{"compound": "Ti5WZn2", "space_group": "I4/mmm", "system": "Hf substituting for Ti (next to 8 Ti, 2 W and 4 Zn), 1 in 20", "method": "r²SCAN", "density of states within about 0.4 eV of the Fermi energy [states/eV per atom]": 1.194}
{"compound": "TiTa intermetallic", "space_group": "P4/nmm", "system": "(001) surface plane, 12.9 Å film", "method": "r²SCAN", "surface energy σ [J/m^2]": 1.59}
{"compound": "Hf₂PSe", "space_group": "R3m", "method": "r²SCAN+rVV10", "remark": "doubtful: it includes the strain energy of another functional's geometry", "enthalpy of formation [eV/atom]": -1.31}
{"compound": "TiNi4Al5", "space_group": "P4/mmm", "system": "Ag substituting for Ni (site 2 of 2), 1 in 16", "method": "r²SCAN", "density of states within about 0.4 eV of the Fermi energy [states/eV per atom]": 0.471}
{"compound": "SrBiO₃ (strontium bismuth oxide)", "system": "(11-20)-oriented film, about 12 Å thick (on the ordered crystal's own axes), with S for the outermost O", "method": "HSE", "computed direct band gap [eV]": 1.960}
{"compound": "GeSi3", "space_group": "Pm", "system": "P substituting for Ge (next to 4 Si), 1 in 8", "method": "HSE", "computed widest gap in the density of states around EF [eV]": 0.329, "computed HOMO-LUMO energy gap ΔEHL [eV]": 0.000}
{"compound": "Fe5Ni6Ga", "space_group": "C2/m", "method": "r²SCAN", "volume [Å³ per atom]": 11.3}
{"compound": "BiSeI", "space_group": "P21/m", "system": "sheet, 3 layers", "method": "HSE06+D3", "valence band maximum below the vacuum level [eV]": 6.51, "observed": "BiSeI (Pnma): ionisation energy = 6.3 eV (approximate, BiOI contamination on sample surface)"}